Computed values

Task: estimate the GGA-PBEsol result for the band of the C-C stretch of CH3 bonded to C (mixed with the N-C stretch of CH3 bonded to N; the higher in wavenumber of 2 such; one mode per cell) at the reacting site after the step O-H* + Hf(NEtMe)4 → O-Hf(NEtMe)3* + HNEtMe on OH/H-terminated Ge(100)-(2×1) (one of each per dimer, all OH on the same side of the dimer row) (1.3 nm² cell) (remark: the product may have lower forms).
Answer: avg. bond length (stretching bonds) 1.514 Å

Task: estimate the r²SCAN result for an O atom (bonded to 2 In and 2 Zn; 3.92 Å from the defect) at an O vacancy holding one H (charge -1; as H on metal; the missing O was bonded to 1 In, 1 Ga and 2 Zn; nearest metals Zn at 1.6 Å, In at 1.6 Å, Zn at 2.1 Å, Zn at 2.4 Å and Ga at 2.9 Å) in a-InGaZnO (In:Ga:Zn = 1:1:4) (remark: such values missed their lab check; a learned potential made the glass; it may ionize in a larger cell; metals trap two of the electrons, and in HSE06 such forms are almost never as stable as charge +1).
Answer: oxygen-17 quadrupolar coupling C_Q -4.13 MHz and EFG asymmetry parameter η 0.79

Task: estimate the RPBE result for the Σ3 [11̄0] (775̄)/(1̄ 1̄ 11) ATGB in rocksalt TiN (remark: not checked against measurements).
Answer: grain boundary energy 2.064 J/m^2

Task: estimate the HSE06 ΔSCF result for an O atom (bonded to 2 Ge at 1.81 to 1.84 Å and 1 Al at 2.07 Å; at the interface) in a stack of Al₂O₃ on (001)-oriented Ge (remark: atoms' shifts narrowly missed their lab check; one small model of the interface).
Answer: O 1s binding energy shift relative to the average inside the amorphous Al₂O₃ 0.06 eV

Q: What does ωB97M-V/C-PCM//B3LYP-D4 give for Ge-Si bond oxidation by H₂O₂ + F⁻ (aqueous, SiGe cluster model GeH₂(SiH₃)-SiH₃) (3 further explicit waters, etchant at 1 mol/L, its parts already together, multistep oxidation) (remark: this method missed its lab check; no saddle was found, so a constrained structure stands in for it)?
A: The relative Gibbs energy of the third transition state (Si-O bond formation, 25 °C, separated reactants = 0) is 53.0 kJ/mol.

Q: What does PBEsol on HSE06+D3(BJ) geometries give for the model's 52 S atoms bonded to three Mo in the monolayer MoS2 in a stack of h-BN on monolayer MoS2 (remark: atoms' shifts narrowly missed their lab check; one small model of the interface)?
A: The mean initial-state S 2p binding-energy shift (relative to the mean line inside the monolayer MoS2) is 0.00 eV, the lowest initial-state S 2p binding-energy shift (relative to the mean line inside the monolayer MoS2) is 0.00 eV and the highest initial-state S 2p binding-energy shift (relative to the mean line inside the monolayer MoS2) is 0.00 eV.

Task: estimate the ωB97M-V/SMD//B3LYP-D4 with no outer waters result for aqueous [Ce(SO4)2(OH)(H2O)5]²⁻ (dodecahedral, doublet, ligand bound by 2 sulfuryl O; ligand, in any protonation state: sulfate).
Answer: IAO charge on Ce 1.35 e, mean IAO group charge of a coordinated SO₄ unit -1.58 e, net charge of the coordinated OH group in the intrinsic atomic orbital basis -0.55 e, IAO charge per coordinated H2O (avg.) 0.07 e, highest IAO charge on any H atom 0.415 e and electron spin population at the cerium centre 1.01

Task: estimate the transition-state theory on RPBE with r²SCAN+rVV10's prefactor result for a single Mo adatom on Re(0001) (remark: the same calculation in r2SCAN+rVV10 missed its lab check on barriers).
Answer: hopping rate per path in the easiest direction at 25 °C 1.4e+07 s⁻¹, hopping rate per path in the easiest direction at 100 °C 1.6e+08 s⁻¹, hopping rate per path in the easiest direction at 250 °C 2.6e+09 s⁻¹ and hopping rate per path in the easiest direction at 400 °C 1.2e+10 s⁻¹

Task: estimate the GGA-PBEsol result for the coincidence interface of tetragonal MoSi2(110) with Ti-terminated TiN(111) (matched at 4:9 surface cells, rotated by 0.1°, TiN strained by 0.9% and 0.6%) (remark: not checked against measurements; an idealized interface).
Answer: W_sep, cleavage plane in MoSi₂ behind its interfacial layer 4.34 J/m^2

Task: estimate the r²SCAN result for a N–C defect pair (NSi–CSi) in diamond cubic silicon (charge 0, C3v symmetry, local vibrational mode: the 2nd highest of 2, 2-fold degenerate).
Answer: harmonic vibrational wavenumber 674 1/cm, harmonic vibrational frequency (64-site supercell, single k-point) 668 1/cm and ν̃_harm (¹⁴N → ¹⁵N at the defect's N) 656 1/cm

Task: estimate the HSE result for a vacancy–Al defect pair (VO–AlGa) in InGaZnO₄ (IGZO) [No. 10] (with its cations ordered, on the O site with 1 Ga + 3 In neighbours at a mean 2.15 Å, net spin 0 μB at charge +2 and 1 μB at charge +1) (remark: one charge is never the lowest (negative U); the pair isn't bound at some charges).
Answer: ΔQ in the one-dimensional configuration coordinate diagram (+2/+1) 3.47 amu^½ Å and largest atom displacement on changing charge state, +2/+1 0.17 Å

Task: estimate the r²SCAN+rVV10 result for Y-Ta co-doped Pbcn Hf₀.₅Zr₀.₅O₂ (3.12 cat.% Y, 3.12 cat.% Ta) (stress-free, one quasi-random Hf15Zr15YTaO64 cell).
Answer: average Bader charge per Y atom 2.27 e, average Bader charge per Hf atom 2.74 e, average Bader charge per Zr atom 2.70 e, average Bader charge per Ta atom 3.05 e and average Bader charge per O atom -1.36 e

Q: What does DD-r²SCAN give for N on C's site next to a vacancy of C in C [Fd-3m] (in its lowest form at each charge)?
A: The lowest principal value of the force dipole tensor at defect charge q = 0 (positive when it dilates the crystal) is -6.6 eV, the median of the three elastic dipole tensor eigenvalues for the defect with charge 0 (positive when the crystal tends to expand) is 0.4 eV and the largest principal value of the elastic dipole tensor in charge state 0 (positive for lattice expansion) is 8.4 eV.

Q: What does transition-state theory on r²SCAN+rVV10 give for the reaction O-H* + Ru(EtCp)(dmpd) → O-Ru(EtCp)* + Hdmpd (Ru(EtCp)(dmpd) = (2,4-dimethylpentadienyl)(ethylcyclopentadienyl)ruthenium) on β-Si3N4(0001) with 6.0 OH and 6.0 NH per nm² (1.50 nm² cell, gas at 10 Pa) (remark: this method missed its lab check on sticking probabilities; the slab has a lower form)?
A: The base-10 logarithm of the per-site net rate in s⁻¹ at 150 °C, assuming no competing reactions is -9.2, the base-10 logarithm of the per-site net rate in s⁻¹ at 250 °C, assuming no competing reactions is -6.3, the base-10 logarithm of the per-site net rate in s⁻¹ at 350 °C, assuming no competing reactions is -4.3 and the base-10 logarithm of the per-site net rate in s⁻¹ at 450 °C, assuming no competing reactions is -3.1.

Task: estimate the ωB97M-V/SMD//B3LYP-D4 result for the aqueous cleavage of the Si-H bond of Si-H at a corner of a ten-atom cage cut from silicon and capped with H, as on a (111) face (a cluster model of silicon) by F⁻ (3 further explicit waters, etchant at 1 mol/L, associative path) (remark: this method missed its lab check; the change with temperature is unreliable).
Answer: activation free energy at 80 °C (largest rise from the reactants or any earlier minimum) 148.5 kJ/mol and decadic logarithm of the Eyring–Polanyi rate per bond in s⁻¹ at 80 °C with etchant at 1 mol dm⁻³ -9.1

Task: estimate the GGA-PBEsol result for Pt₂Te₃ [No. 166] (r2SCAN structure) (remark: without dispersion, so weakly bound layers or chains may lie too far apart).
Answer: ρ₀λ product along a (constant mean free path approximation) 22.1 ×10⁻¹⁶ Ω m², ρ₀λ product along c (constant mean free path approximation) 57.9 ×10⁻¹⁶ Ω m² and resistivity scaling figure of merit ρλ (constant-λ approximation, from orientation-averaged σ) 27.9 ×10⁻¹⁶ Ω m²